First-principles data

Hf$_2$CrIn (P4/mmm), +0.8% uniaxial deformation along [100] / DFT-HSE06 / lowest zone-centre optic mode frequency (negative when imaginary): 77.50 cm^-1